Calculations on Mg5ZnSe3Te3 (space group P3m1) (+1.5% biaxial strain in the (11-20) plane) with DFT-LDA yield a mean electron effective mass of 0.15 electron masses.
Calculations on Zr4CoGa (space group P4/mcc) with PET-OMat-S (machine-learned potential) (remark: without LO-TO splitting) yield a highest zone-center phonon frequency of 212 cm⁻¹.
Calculations on Ti4CoCu8Al3 (space group P4/mmm, no. 123) with HSE06 hybrid DFT yield a computed band gap of 0.00 eV.
Calculations on ScPdLiAl (space group F-43m, no. 216) (lattice parameters set to ScNiLiAl values) with r2SCAN meta-GGA yield a mean distance to the nearest neighbour of 2.663 Å and a mean distance from the Pd site to its 8 nearest neighbours of 2.663 Å.
With DFT (PBEsol), we obtain for CoPt3 (space group P4/mmm, no. 123) a lowest optical phonon at the zone centre (negative if imaginary) of 85.53 cm⁻¹.
Calculations on YNiMn (space group Pmma, no. 51) with TM yield a volume of 17.1 Å³ per atom.
Calculations on K2ZrTiO6 (space group Cm, no. 8) (+0.8% uniaxial strain parallel to [100]) with GW (G0W0@r²SCAN) yield a computed band gap of 4.36 eV.
Calculations on Tl2MnF5 (space group P4/mmm, no. 123) with PET-OMat-S (machine-learned potential) yield a volume of 20.1 Å³ per atom.
Calculations on C17H15AsO4 (space group P1, no. 1) with DFT-LDA (remark: doubtful) yield a hole mass (harmonic mean over directions) of 3.117 m_e.
Calculations on chalcopyrite-type ZnGeP2 (-1% equibiaxial strain in (110)) with r2SCAN meta-GGA yield a hole mass (harmonic mean over directions) of 0.228 m_e, an energy relative to the unstrained cell of 2.466 meV/atom and a mean in-plane stress, positive in tension of -1.945 GPa. Experimentally, unstrained ZnGeP2 (chalcopyrite, I-42d) has a hole mass of 0.5 m_e.
With SevenNet-l3i5 (machine-learned potential), we obtain for ScTi2Fe3 (space group P4/mmm, no. 123) a formation energy of -0.39 eV per atom.
Calculations on Sr2TiOsO6 (space group Fm-3m, no. 225) with SCAN+rVV10 yield a density of states within about 0.2 eV of the Fermi level of 0.502 states/eV per atom.
Calculations on MgZnPb (space group P6_3/mmc, no. 194) with HSEsol yield a volume of 21.8 Å³ per atom.
Calculations on Sr2SnBr8 (space group C2/m) with r2SCAN meta-GGA yield a computed band gap of 1.38 eV.
Calculations on Na2PdSe2 (space group Cmc21) with DFT (PBEsol) yield a volume of 22.2 Å³ per atom.
Calculations on Ti2GaSi (space group P6_3/mmc, no. 194) with PBEsol+DMFT yield a largest lasting moment of a d shell in the paramagnet of 0.093 μB, a largest instantaneous moment of a d shell of 1.614 μB and a mass enhancement of the quasiparticles of 1.149.